AcZrO2N (No. 62) by DFT (r2SCAN) → calculated E_g 1.75 eV